{"formula": "ScGe2SbTe5", "sg": "P3m1", "xc": "rev-vdW-DF2", "atomic volume [Å3/atom]": 29}
{"formula": "wolframite-type MnReO4", "xc": "PBE+U", "atomic volume [Å3/atom]": 12}